Ni3Se2 (10-11) [R32] grown on Ba3V2O8 (0001) [R-3m] / r2SCAN+rVV10 / shortest distance across: 3.35 Å / interface dipole: 0.675 eV
Ti2AlN (0001) [P63/mmc] grown on ZnCl2 (110) [Pna21] / r2SCAN+rVV10 / shortest distance across: 2.46 Å / interface dipole: -0.274 eV
Pt2Ge3 (100) [Pnma] grown on ZrO2 (101) [P42/nmc] / r2SCAN+rVV10 / shortest distance across: 1.97 Å / interface dipole: 0.193 eV
Gd2BiO2 (001) [I4/mmm] grown on MgO (100) [Fm-3m], fit 2 / r2SCAN+rVV10 / shortest distance across: 3.31 Å / interface dipole: 0.389 eV
IrO2 (100) [P42/mnm] grown on C (110) [Fd-3m] / r2SCAN+rVV10 / shortest distance across: 1.36 Å
K (100) [Im-3m] grown on MgSb2O6 (001) [P42/mnm] / r2SCAN+rVV10 / shortest distance across: 2.48 Å / interface dipole: -2.67 eV
C (110) [Fd-3m] grown on InSe (0001) [P63/mmc] / r2SCAN+rVV10 / shortest distance across: 3.11 Å
Co2FeAl (110) [Fm-3m] grown on GdScO3 (001) [Pnma] / r2SCAN+rVV10 / shortest distance across: 1.92 Å / interface dipole: 1.34 eV
Y4C5 (110) [Pbam] grown on BaO (100) [Fm-3m] / r2SCAN+rVV10 / shortest distance across: 2.22 Å / interface dipole: 2.85 eV
YP (100) [Fm-3m] grown on InN (10-10) [P63mc] / r2SCAN+rVV10 / shortest distance across: 2.33 Å / interface dipole: -0.540 eV
Fm-3m Al(110) on Fm-3m CdO(100), fit 2 / r2SCAN+rVV10 / shortest distance across: 1.80 Å / interface dipole: 0.541 eV
Ag (111) [Fm-3m] grown on InF3 (0001) [R-3c] / r2SCAN+rVV10 / shortest distance across: 2.28 Å / interface dipole: -1.66 eV